r²SCAN gives PdPtGa₂ in #225 a mean atomic volume of 15 Å³/atom. rev-vdW-DF2 predicts that ZrSn₂Se₄ in #62 has a mean atomic volume of 27 Å³/atom. r2SCAN+rVV10 gives Na8As2S in C2/m a shear modulus μ of 16 GPa and a Young's modulus (Y) of 40 GPa. HSE06 predicts that K₂HfO₃ in #71 has a theoretical band gap of 4.6 eV. HSE06 gives V₂W₁₀O₃₃ in #2 (remark: the magnetic order is undecided) a largest atomic magnetic moment of 0.63 μB, a μ0M of 0.00 T and a magnetic energy difference ΔE = E_other − EFM (lowest-energy other order) of -46 meV per magnetic atom. PBEsol against the same structure relaxed again predicts that pyrite-type RhTe₂ (compare: structure) has a PBEsol energy relative to the lower-energy structure in its trial report of 7 meV per atom. the study of adsorption in HSE06 (starting from r2SCAN's structures) gives an AgScHfSe₂S₂(110) slab in #91 (slab: large) an E_ads of CO (HSE06) of -0.63 eV. RPBE predicts that an Ir₆ZnAl₅(112̄0) slab in #164 has a hydrogen adsorption energy calculated with the RPBE functional of -0.61 eV, a DFT-RPBE OH adsorption energy of -0.20 eV and an E_ads(H) − E_ads(OH) (RPBE) of -0.41 eV.